| Crystal | Symmetry | Theory | Average DOS within approximately ±0.2 eV of the Fermi level [states/eV per atom] |
|---|---|---|---|
| rhombohedral LiY3Pd2Cd2 | R-3m | revPBE | 0.888 |